| Compound | Space group | Method | Result |
|---|---|---|---|
| AuCaSn | Imm2, #44 | r2SCAN | plasma energy (a) 3.4 eV; plasma energy (b) 3.8 eV; plasma energy (c) 3.2 eV |
| Sc2SiTe | R-3m, #166 | PBEsol + spin-orbit coupling | plasma energy 2.9 eV; root mean square Fermi speed 0.58 ×10⁶ m/s; coupling weighted logarithmic mean phonon energy 21 meV; coupling weighted root mean square phonon energy 28 meV; lambda times mean square phonon energy 100 meV²; phonon energy below which half of lambda lies 26 meV |